Calculations on the (010) face of Ca₂CuGe₂ in C2/m (6.5 Å film) with PBEsol yield a density of states within about 0.2 eV of the Fermi level of 0.679 states/eV per atom.

Calculations on Sb_Hf in cubic HfV₂O₇ in Pa-3 (1 in 4) with TM (remark: doubtful: it includes the strain energy of another functional's geometry) yield a substitution energy of 7.15 eV.

With r²SCAN, we obtain for S substituting for O in Ca3BSbO3 in P63/mmc (1 in 18) a lattice constant a of 5.197 Å, a lattice constant c of 12.80 Å, a mean distance from the doped site to its nearest neighbour of 1.794 Å and a change in volume per atom of 3.072 %.

With HLE16, we obtain for Sc₃InAl₄N₈ in Pm a computed widest gap near the Fermi level of 3.572 eV and a computed gap between filled and empty levels of 3.572 eV.

With HSE12s, we obtain for BaNb₇O₉ in P4/mmm a density of states within about 0.4 eV of the Fermi level of 0.150 states/eV per atom.

With r²SCAN, we obtain for Y₂ScTi₃Pt₃ in Amm2 a mean distance from Y to its 15 nearest neighbours of 3.271 Å.

Calculations on the (110) face of CuAsO₄ in I4₁md (9.0 Å film) with optB88-vdW yield a computed band gap of 0.17 eV.

Calculations on the (100) face of MnNi₅ in Cmmm (3.5 Å film) with r²SCAN yield a mean distance to the nearest neighbour of 2.378 Å, a distance between the film's outermost nuclei of 2.803 Å and a shortest distance between two atoms of 2.332 Å.

Calculations on ordered Zr₀.₇₅Ti₀.₂₅O₂ in Cmmm with rigid-ion Morse (force field) yield a volume of 12.2 Å³ per atom.

With HSE06, we obtain for FeMn2CoNi8 in P-31m a formation energy of -0.09 eV per atom.

With r2SCAN+rVV10, we obtain for MgMnF₄ in P2₁/c a largest spin moment on one atom of 4.413 μB.

Calculations on the (11-20) face of Nb₄NiInC₂ in P-6m2 (7.8 Å film) with HSE06 yield a density of states within about 0.2 eV of the Fermi level of 0.351 states/eV per atom.